DFT results

According to HSE06, a (100) slab of BaSrMgAs₂ (Cmc2₁, No. 36) (6.8 Å film) has a theoretical E_gap of 0.78 eV.